Calculated properties

According to r2SCAN+U, InMoO₄ (Cmmm) has a first moment of the normalized indium partial phonon density of states of 176 cm⁻¹, a first moment of the normalized molybdenum partial phonon density of states of 242 cm⁻¹ and a first moment of the normalized oxygen partial phonon density of states of 443 cm⁻¹.